Calculated properties

## BiSb3Se2Te4 in Cm
PBE+D3(BJ) results
lattice constant a: 7.310 Å
lattice parameter b: 4.219 Å
c-axis lattice parameter: 19.71 Å

## Si5C4Ge in P1
RPBE results
density of states within about 0.4 eV of the Fermi energy: 0.110 states/eV per atom

## PbSn2Ge3Si4 in Pm
DFT-LDA results
calculated band-gap energy: 0.00 eV

## Ba2SrHf3O9 in Cmmm, F substituting for O (site 4 of 4), 1 in 18
GGA-PBE results
lattice constant a: 5.932 Å
lattice parameter b: 17.77 Å
c-axis lattice parameter: 4.201 Å
average distance from the dopant site to its 2 nearest neighbors: 2.260 Å
ΔV_atom/V_atom: 0.536 %

## Fe in Im-3m, (110) surface, 13.6 Å film
DFT-LDA results
magnetic moment per atom: 2.02 μB per atom

## AgIn in P3m1, (11-20) surface, 4.7 Å film
GGA-PBEsol results
remark: doubtful
density of states within about 0.2 eV of the Fermi energy: 0.440 states/eV per atom

## TlCl in Fm-3m, (001) surface, 13.1 Å film
PET-OMAD-S (machine-learned potential) results
γ_surf: 0.07 J/m2

## vacancy-ordered double perovskite Rb2SnCl6 in Fm-3m, neutral Rb vacancy, 36-atom cell
rSCAN results
total spin moment per cell: 1 μ_B
maximum local spin moment: 0.036 μ_B

## InS in P-6m2, sheet, 2 layers
PBE0@PBE results
CBM depth below vacuum: 4.10 eV

## In2Cu3ScO6 in C2/m, (010)-oriented surface, 4.9 Å thick film
r2SCAN+D3(BJ)-ATM results
IP: 4.54 eV

## Hg2Cd3S3Se2 in R3m
r2SCAN+D3(BJ)-ATM results
remark: doubtful: it includes the strain energy of another functional's geometry
ΔHf: -0.58 eV atom⁻¹

## TiTaSi4 in Amm2, neutral Si vacancy (site 2 of 4), 30-atom cell
rev-vdW-DF2 results
density of states within about 0.4 eV of the Fermi energy: 0.317 states/eV per atom